rock-salt ZrN (Fm-3m) by r²SCAN -> electron-phonon resistivity at 300 K 14.5 μΩ cm; vs expt.: resistivity 20 μΩ cm (ceramic)
WMoN2 (P-6m2), on the lattice of TiMoN2 by r²SCAN -> electron-phonon resistivity at 300 K 27.1 μΩ cm
hexagonal Be (#194), -2.4% uniaxial strain along [0001] by GGA-PBEsol (remark: doubtful) -> electron-phonon resistivity at 300 K 3.3 μΩ cm; vs expt.: unstrained Be (α hcp, P63/mmc): resistivity 4 μΩ cm (293 K)
WC-type MoC by GGA-PBEsol -> electron-phonon resistivity at 300 K 7.6 μΩ cm; vs expt.: MoC (fcc, Fm-3m): resistivity 49 μΩ cm